Calculated properties

Task: estimate the r²SCAN+rVV10 result for Sr₃As₂O in #55.
Answer: elastic stiffness C11 76.8 GPa, elastic stiffness C12 23.1 GPa, elastic stiffness C13 36.9 GPa, elastic stiffness C22 69.5 GPa, elastic stiffness C23 34.2 GPa and elastic stiffness C33 125 GPa

Q: What does DFT (r2SCAN) give for Ba2NdBiO6 in C2/m?
A: The elastic stiffness C44 is 43.8 GPa, the elastic stiffness C55 is 67.9 GPa, the elastic stiffness C66 is 35.3 GPa, the elastic stiffness C15 is 8.0 GPa, the elastic stiffness C25 is -15.3 GPa and the elastic stiffness C35 is -11.1 GPa.

Q: What does DFT (r2SCAN) give for vanadium diarsenide in #12?
A: The average atomic basin volume of vanadium from Bader analysis is 9.8 Å^3 and the average atomic basin volume of arsenic from Bader analysis is 19.1 Å^3.

Task: estimate the DFT (r2SCAN) result for FeNiGa₂ in #123.
Answer: modulus of rigidity 67.0 GPa, Young's modulus E 175 GPa, Poisson's ratio σ 0.31, ρ 8.61 g/cc, B 150 GPa and universal anisotropy factor AU 1.2